Simulation summary

Calculations on ZnInGaTe4 (I-4) (at 600 K) with r2SCAN+rVV10 yield a cubic anharmonic force as a percentage of the harmonic force at classical thermal displacements of 28, a percentage share of four-phonon interactions in the scattering of heat-conducting phonons of 16 and a coherences' conductivity κC as a percentage of total lattice thermal conductivity of 4. With r2SCAN+U, we obtain for Sr6Co5O15 (C2, No. 5) (T/K = 300) a cubic anharmonic force as a percentage of the harmonic force at classical thermal displacements of 15, a percentage share of four-phonon interactions in the scattering of heat-conducting phonons of 15 and a coherences' conductivity κC as a percentage of total lattice thermal conductivity of 26. Calculations on CdBeTe2 (Cm, No. 8) (T/K = 300) with r2SCAN+rVV10 yield a cubic anharmonic force as a percentage of the harmonic force at classical thermal displacements of 20, a percentage share of four-phonon interactions in the scattering of heat-conducting phonons of 15 and a coherences' conductivity κC as a percentage of total lattice thermal conductivity of 1. Calculations on MgMn2SnO6 (R3, No. 146) (T/K = 300) with r2SCAN+U yield a cubic anharmonic force as a percentage of the harmonic force at classical thermal displacements of 15, a percentage share of four-phonon interactions in the scattering of heat-conducting phonons of 4 and a coherences' conductivity κC as a percentage of total lattice thermal conductivity of 3.